Simulation summary

| Compound | Symmetry | Case | Functional | Remark | Surface energy [J/m2] | experimental value |
|---|---|---|---|---|---|---|
| IrPd2NiGe2(100) | P4/nmm | 7.4 Å film | DFT (r2SCAN) | doubtful: it includes the strain energy of another functional's geometry | 1.49 | - |
| L12 NbRu3 | Pm-3m | (111) surface, 4.5 Å film | MACE-MPA-0 (machine-learned potential) | - | 2.05 | - |
| MgZnO2(10-10) | R-3m | 3.5 Å film | MACE-MPA-0 (machine-learned potential) | - | 1.39 | - |
| Pd4ZnAl | Pmn21 | (100) surface, 8.1 Å film | DFT (PBEsol) | - | 1.75 | - |
| MnZnTe2(11-20) | R3m | 6.5 Å film | DFT (PBEsol) | not the ground state | 0.37 | - |
| rutile SnO2 | P42/mnm | (100) surface, 9.6 Å film | PBE+D3(BJ) | doubtful: it includes the strain energy of another functional's geometry | 1.42 | - |
| Al2NP(11-20) | P3m1 | 6.9 Å film | DFT (PBEsol) | - | 0.48 | - |
| 4H-Ag | P63/mmc | (10-10) surface, 10.2 Å film | DFT (PBE) | - | 0.78 | Ag (Fm-3m): mean surface energy = 1.1 J/m² (at the melting point) |
| KTiS2(11-20) | R-3m | 7.3 Å film | DFT (PBE) | - | 0.29 | - |
| Mg3O2Se(11-20) | P-3m1 | 9.9 Å film | DFT (PBE) | - | 0.36 | - |
| 2H-ZnSe(10-10) | - | 7.0 Å film | DFT (r2SCAN) | - | 0.37 | ZnSe (F-43m): surface energy = 0.6 J/m² ((110) face, fracture energy, fracture experiments) |
| IrRhZnGe(110) | F-43m | 6.5 Å film | DFT (PBE) | - | 1.16 | - |
| LaAuO2(11-20) | R-3m | 3.9 Å film | SevenNet-0 (machine-learned potential) | - | 0.51 | - |
| InGaS3(010) | Cm | 3.8 Å film | DFT (PBE) | - | 0.28 | - |
| ZrTiN2(10-10) | R-3m | 5.3 Å film | RPBE | doubtful: it includes the strain energy of another functional's geometry | 2.51 | - |
| TaSb2(001) | C2/m | 7.1 Å film | DFT (PBEsol) | - | 1.82 | - |
| TaNb2C3(001) | Immm | 19.0 Å film | DFT (PBE) | - | 2.98 | - |
| anti-CdI2-type Ti2O(10-10) | - | 5.2 Å film | DFT (LDA) | doubtful: it includes the strain energy of another functional's geometry | 2.86 | - |
| Ge3SSeTe(11-20) | P3m1 | 9.9 Å film | DFT (LDA) | doubtful: it includes the strain energy of another functional's geometry | 0.48 | - |
| InAl2P3(11-20) | P3m1 | 6.0 Å film | PBEsol+D3(BJ) | doubtful: it includes the strain energy of another functional's geometry | 1.19 | - |
| Ta3WN4(100) | Imm2 | 5.8 Å film | MACE-MPA-0 (machine-learned potential) | - | 2.26 | - |
| B1 GeC(001) | - | 8.7 Å film | MACE-MPA-0 (machine-learned potential) | - | 0.42 | - |
| SnGeSSe(11-20) | R3m | 6.0 Å film | DFT (r2SCAN) | - | 0.32 | - |
| scheelite-type LuVO4 | I41/a | (001) surface, 8.2 Å film | DFT (r2SCAN) | - | 0.87 | - |